| Crystal | System | Functional | Remark | Result |
|---|---|---|---|---|
| amorphous Ga-Zn-O with Ga:Zn = 1:1 | Zn atom (bonded to 5 O; to 4 O without the defect; 3.19 Å from the defect) at interstitial H (charge -1; as a hydroxyl; nearest metals Ga at 2.5 Å, Zn at 2.6 Å, Zn at 2.8 Å, Zn at 2.8 Å and Ga at 3.1 Å) | r²SCAN | such values missed their lab check; a learned potential made the glass; metals trap two of the electrons; includes a lasting rearrangement of the glass | ⁶⁷Zn quadrupolar coupling constant C_Q 23.9 MHz; EFG asymmetry parameter η 0.23 |
| amorphous In-Zn oxide (In:Zn = 2:1) | Zn atom (bonded to 5 O at 2.00 to 2.20 Å), defect-free, quenched sample 7 | r²SCAN | such values missed their lab check; a learned potential made the glass | ⁶⁷Zn quadrupolar coupling constant C_Q -12.6 MHz; EFG asymmetry parameter η 0.46 |
| amorphous Ga-Zn-O with Ga:Zn = 5:1 | Zn atom (bonded to 4 O; 3.19 Å from the defect) at an O vacancy (charge +2; the missing O was bonded to 3 Ga; nearest metals Ga at 2.0 Å, Ga at 2.1 Å, Ga at 2.7 Å, Ga at 2.7 Å and Zn at 3.2 Å) | HSE06 on r²SCAN geometries | such values missed their lab check; a learned potential made the glass | ⁶⁷Zn quadrupolar coupling constant C_Q -28.1 MHz |
| amorphous In-Ga-Zn oxide (In:Ga:Zn = 2:1:3) | Zn atom (bonded to 4 O; 2.67 Å from the defect) at an O vacancy holding two H (charge 0; as two H on metals; the missing O was bonded to 3 In and 1 Zn; nearest metals In at 2.0 Å, Zn at 2.3 Å, In at 2.5 Å, In at 2.5 Å and Zn at 2.6 Å) | LAK on r²SCAN geometries | such values missed their lab check; a learned potential made the glass; the sign means little, as η is near 1 | ⁶⁷Zn quadrupolar coupling constant C_Q 26.7 MHz |
| amorphous In-Zn-O with In:Zn = 1:5 | Zn atom (bonded to 4 O at 1.93 to 2.07 Å), defect-free, quenched sample 5 | HSE06 on r²SCAN geometries | such values missed their lab check; a learned potential made the glass | ⁶⁷Zn quadrupolar coupling constant C_Q -20.4 MHz |
| amorphous Ga-Zn oxide (Ga:Zn = 1:2) | Zn atom (bonded to 4 O; 3.77 Å from the defect) at an O vacancy holding two H (charge 0; as two H on metals; the missing O was bonded to 4 Zn; nearest metals Zn at 1.6 Å, Zn at 1.8 Å, Zn at 2.3 Å, Zn at 2.6 Å and Zn at 3.4 Å) | HSE06 on r²SCAN geometries | such values missed their lab check; a learned potential made the glass | ⁶⁷Zn quadrupolar coupling constant C_Q -26.1 MHz |
| amorphous In-Zn-O with In:Zn = 1:2 | Zn atom (bonded to 5 O at 1.98 to 2.14 Å), defect-free, quenched sample 6 | HSE06 on r²SCAN geometries | such values missed their lab check; a learned potential made the glass | ⁶⁷Zn quadrupolar coupling constant C_Q 11.2 MHz |
| amorphous Ga-Zn-O with Ga:Zn = 1:5 | Zn atom (bonded to 5 O; 3.84 Å from the defect) at an O vacancy (charge +2; the missing O was bonded to 1 Ga and 3 Zn; nearest metals Zn at 1.8 Å, Zn at 2.1 Å, Zn at 2.3 Å, Ga at 2.5 Å and Zn at 3.2 Å) | r²SCAN | such values missed their lab check; a learned potential made the glass | ⁶⁷Zn quadrupolar coupling constant C_Q 12.0 MHz; EFG asymmetry parameter η 0.74 |
| amorphous In-Zn-O with In:Zn = 1:3 | Zn atom (bonded to 4 O; 3.61 Å from the defect) at an O vacancy holding one H (charge -1; as H on metal; the missing O was bonded to 1 In and 3 Zn; nearest metals Zn at 1.9 Å, Zn at 2.0 Å, Zn at 2.1 Å, In at 2.2 Å and Zn at 3.1 Å) | r²SCAN | such values missed their lab check; a learned potential made the glass; it may ionize in a larger cell; metals trap two of the electrons, and in HSE06 such forms are almost never as stable as charge +1 | ⁶⁷Zn quadrupolar coupling constant C_Q -17.0 MHz; EFG asymmetry parameter η 0.47 |